At the r2SCAN+rVV10//rev-vdW-DF2 level, CH2OH on the (211) surface of iridium precovered with 12.8 fluorine atoms per nm² (lateral cell area: 1.09 nm²) (remark: the same calculation in rev-vdW-DF2 missed its lab check on clean surfaces) shows a formation energy relative to CH4(g), H2O(g) and H2(g) of 0.30 eV.
At the rev-vdW-DF2 level, Rh(100) with adsorbed cyclo-C(CHCH2)CH(O)CHCHCH (remark: this method missed its lab check) shows a formation energy relative to CH4(g), H2O(g) and H2(g) of 5.74 eV.
At the r2SCAN+rVV10//rev-vdW-DF2 level, atomic H adsorbed on Si-terminated C54-TiSi2(111) precovered with 6.6 I per nm² (lateral cell area: 1.36 nm²) (remark: the same calculation in rev-vdW-DF2 missed its lab check on clean surfaces; the surface itself rearranges) shows a H2(g)-referenced formation energy of -0.08 eV and a coverage-induced change in adsorption energy from the clean surface (positive if weaker) of 0.23 eV.
According to rev-vdW-DF2, Me-amd adsorbed on Ru(10-15) precovered with 3.0 O per nm² (1.35 nm² cell, Me-amd: N,N'-dimethylacetamidinate) (remark: this method missed its lab check on clean surfaces) has a formation energy relative to CH4(g), NH3(g) and H2(g) of 2.29 eV and a coverage-induced change in adsorption energy from the clean surface (positive if weaker) of 0.37 eV.